| Crystal | System | Functional | Remark | W 4f7/2 core-level binding energy relative to EF (calibrated against one experimental peak) [eV] | Tungsten 4f7/2 core-electron binding energy shift (ΔCEBE) from the same level in the substrate [eV] | Initial-state W 4f7/2 chemical shift referenced to the substrate signal [eV] | Screening component of the substrate-referenced tungsten 4f7/2 binding-energy shift [eV] |
|---|---|---|---|---|---|---|---|
| bare W(110) | surface W atom (bonded to 10 W, and to 2 C and W of the adsorbate; level with the adsorbate-free surface's top heavy atom) beside the adsorbed product of the step W(CO)5* → W(CO)4* + CO* (earlier: W(CO)6 dissociates at its bond to CO), coverage 0.88 per nm² | r2SCAN ΔSCF on r2SCAN+rVV10 geometries | its lab check passed, but had no case like this; the product may have lower forms | 31.23 | -0.16 | -0.12 | -0.04 |